cubic K (space group Im-3m)
functional: PBE
incompressibility: 4 GPa
experiment: bulk modulus = 3.1 GPa (293 K)

tetragonal Cu2NBr (space group P-4m2)
functional: PBE+D4
enthalpy of formation: 0.34 eV per atom

tetragonal Sr2HfMnO6 (space group P4/mmm), uniaxially strained by +4.5% along [100]
functional: PBEsol
remark: not the ground state; doubtful
DOS near EF (about ±0.2 eV): 0.199 states/eV per atom
degree of spin polarisation around EF: 87.68 %

trigonal CaCd2As2 (space group P-3m1), (0001) plane strained biaxially by -1.5%
functional: PBEsol+D3(BJ)
harmonic mean of the directional hole effective masses: 0.095 mₑ
strain energy: 4.730 meV per atom
mean in-plane stress (negative in compression): -2.224 GPa

BiPF10 (space group P-1)
functional: PBE+D3(BJ)
enthalpy of formation: -2.11 eV per atom

kochkarite (PbBi4Te7) (space group P-3m1), (0001) plane strained biaxially by -0.75%
functional: PBE+D3(BJ)
strain component in the direction normal to (0001): 0.808 %

rhombohedral PbTi2HfO6 (space group R32)
functional: vdW-DF-cx
remark: doubtful: it includes the strain energy of another functional's geometry
enthalpy of formation: -2.75 eV per atom

orthorhombic ordered In0.5Ga0.5P0.5Sb0.5 (space group Pmm2)
functional: r²SCAN
volume: 27.2 Å3/atom

tetragonal PbZrO3 (space group P4mm)
functional: r²SCAN
enthalpy of formation: -2.75 eV per atom

tetragonal ordered Si0.5Ge0.5 (space group I-4m2)
functional: PBEsol
DOS near EF (about ±0.2 eV): 0.364 states/eV per atom
mean Fermi speed: 13.22 10⁵ m/s

Ti3MoS8 (space group P-6m2)
functional: vdW-DF-cx
enthalpy of formation: -1.31 eV per atom

tetragonal ordered Zn0.5Mg0.5 (space group P4/mmm)
functional: PBE
DOS near EF (about ±0.2 eV): 0.331 states/eV per atom

orthorhombic NbNF (space group Pmn2_1)
functional: SevenNet-0 (machine-learned potential)
enthalpy of formation: -1.66 eV per atom

monoclinic MgCd2Zn3O6 (space group Cm), uniaxially strained by -1.5% along [001]
functional: MACE-MPA-0 (machine-learned potential)
volume: 13.7 Å3/atom

cubic PtFe (space group Pm-3m), in the unit cell of CoFe
functional: PBE
DOS near EF (about ±0.2 eV): 1.318 states/eV per atom
mean Fermi speed: 3.667 10⁵ m/s
degree of spin polarisation around EF: -43.52 %
elastic tensor component C11: 309.9 GPa
elastic tensor component C12: 480.9 GPa
elastic tensor component C44: 205.7 GPa

trigonal Pt2NiCu3 (space group P-3m1)
functional: PBEsol
magnetization M: 0.14 μ_B/atom